First-principles data

Q: What does HSE06 on r2SCAN geometries give for the 96 O atoms in amorphous InGaZnO_x (In/Ga/Zn molar ratio 3/1/2) (defect-free, quenched sample 5) (remark: such values missed their lab check; a learned potential made the glass)?
A: The mean abs(C_Q) of O-17 over all sites is 3.65 MHz, the average absolute nuclear quadrupole coupling constant (C_Q) of ¹⁷O for the 45 sites with 3-fold metal coordination is 4.94 MHz and the average absolute nuclear quadrupole coupling constant (C_Q) of ¹⁷O for the 51 sites with 4-fold metal coordination is 2.51 MHz.